a single Mo adatom on W(110) with Mo in a quarter of its top layer by r²SCAN+rVV10 (remark: the added element's arrangement is assumed) => nearest-neighbour distance to W at the preferred adsorption site 2.44 Å, height above the topmost atom of the clean surface at the most stable adsorption site 1.82 Å, Bader charge in the ground-state adsorption site -0.11 e, Hirshfeld spin moment (absolute value) of the adsorbed atom at its global-minimum adsorption site 0.00 μ_B